| crystal | symmetry | system | method | result | measured |
|---|---|---|---|---|---|
| ordered SnS1.5Se0.5 | No. 8 | - | PET-OMAD-S+D3(BJ) (machine-learned potential) | energy of formation -0.5 eV/atom | - |
| rutile stannic oxide (001) | - | 8.0 Å film | PBE0@PBE | ionization energy 8.3 eV | SnO2 (P42/mnm): ionisation energy = 8.6 eV |